compound, symmetry, case, method, calculated band gap [eV]
Ni5AsTe2, I4/mmm, "sheet, 2 layers", rVV10, 0.00
Mg2CdZnSe4, Cm, -, r2SCAN50, 4.73